Simulation summary

Crystal; Case; Functional; Remark; ¹¹⁵In nuclear quadrupole coupling constant (C_Q) [MHz]; Electric field gradient asymmetry parameter
amorphous InGaZnO4 (cooled at 270 K/ps); "In atom (with a share of the trapped electrons; neighbours O at 2.12, 2.15, 2.26 and 2.54 Å; nearest metal Zn at 2.72 Å; 1.92 Å from the defect) at an O vacancy (charge 0; the missing O was bonded to 2 In and 1 Zn; nearest metals Zn at 1.7 Å, In at 1.9 Å, In at 2.4 Å, Zn at 2.9 Å and Zn at 3.1 Å)"; HSE06 on r2SCAN geometries; "such values missed their lab check, which had only other elements; a learned potential made the glass"; -368; 0.49